DFT results

D022 TaPd3 in I4/mmm, Fe substituting for Pd (site 1 of 2), 1 in 27
functional: HSE06
density of states within about 0.4 eV of the Fermi energy: 0.275 states/eV per atom
degree of spin polarisation around EF: -3.50 %
net spin magnetic moment per cell: 2.762 Bohr magnetons
max. atomic spin moment ms: 2.954 Bohr magnetons